Computed values

orthorhombic Ti3SiC(0 1 0) slab (space group Cmcm, #63)
functional: r²SCAN
vacuum work function: 4.7 eV

orthorhombic NbRhGe(1 1 2) slab (space group Pnma, #62)
functional: r2SCAN+rVV10
vacuum work function: 4.7 eV